| Crystal | Space group | Case | Theory | Calculated minimum direct energy gap [eV] | lab value |
|---|---|---|---|---|---|
| trigonal InGa$_3$Se$_2$S$_2$ | P3m1 | uniaxially strained by +3% along [1$\bar{1}$00], zero transverse strain | PBE0@PBE | 2.085 | - |
| trigonal SnHfS$_4$ | P3m1 | with the lattice vectors of SnPtS$_4$ | HSE06@PBE | 2.343 | - |
| wurtzite zinc selenide | - | - | r²SCAN | 1.923 | band gap = 2.8 eV (wurtzite, 0 K, direct) |
| monoclinic Cd$_4$P$_6$ICl | C2 | (010) in-plane biaxial strain of -0.8% | GGA-PBE | 1.545 | - |
| tetragonal BaTiO3 | P4mm | - | GW (G0W0 from PBE) | 3.665 | smallest direct gap = 3.05 eV (tetragonal, single crystal, 298 K, from k^2 extrapolation, optical absorption edge) |
| monoclinic BiSbS$_3$ | Cm | - | r2SCAN+D3(BJ) | 0.911 | - |
| Hf3Ge2SiN8 | Pm | - | HSE06@PBE | 3.325 | - |
| wurtzite gallium nitride | - | (11$\bar{2}$0) in-plane biaxial strain of +2.4% | RPBE | 1.587 | unstrained GaN (P63mc): band gap = 3.39 eV (bulk) |
| pyrite-type zinc diselenide | Pa$\bar{3}$ | - | LDA (VWN) | 0.849 | - |
| cubic rubidium hexafluorosilicate (Rb$_2$SiF$_6$) | Fm$\bar{3}$m | +0.5% axial strain in the [111] direction | HSE06@PBE | 9.562 | - |
| palmierite-type Ba3Nb2O8 | R-3m | +1.5% uniaxial strain along [1-100] | GGA-PBE | 4.631 | - |
| wurtzite MgTe | P63mc | at 3 GPa | DFT-LDA | 2.607 | MgTe (β, wurtzite, P63mc) at ambient pressure: band gap = 3.49 eV (direct) |
| cubic CsPbCl3 | Pm-3m | at 2 GPa | HSE06@PBE | 2.394 | - |
| rhombohedral BiAlO$_3$ | R$\bar{3}$c | under an applied pressure of 2.5 GPa | vdW-DF-cx | 2.702 | - |
| cubic HfNiSi | F$\bar{4}$3m | - | HSE | 1.609 | - |
| monoclinic Cu$_2$InScO$_4$ | P2/m | - | GGA-PBE | 1.152 | - |
| wurtzite magnesium selenide | P6$_3$mc | (11$\bar{2}$0) in-plane biaxial strain of +4.5% | PBEsol+D3(BJ) | 2.152 | unstrained MgSe (zinc blende, F-43m): band gap = 4.05 eV (300 K) |
| tetragonal ordered Hf$_{0.5}$Zr$_{0.5}$O$_2$ | I4$_1$/a | - | PW91 | 4.358 | - |
| In2GaN3 | Cm | - | HSEsol | 0.998 | - |
| GeSi5C6 | Cm | - | GGA-PBEsol | 1.506 | - |
| orthorhombic Ca$_2$MgF$_6$ | Immm | - | GGA-PBEsol | 6.827 | - |
| α-quartz germanium dioxide | P3$_1$21 | - | GW (G0W0 from PBE) | 6.025 | band gap = 6.6 eV (hexagonal, quartz type) |
| trigonal HfSnS$_2$Se$_2$ | P3m1 | (0001) in-plane biaxial strain of +3% | HSE06@PBE | 2.044 | - |
| CdZnGa4O8 | C2/m | -1% biaxial strain in the (001) plane | GGA-PBE | 0.797 | - |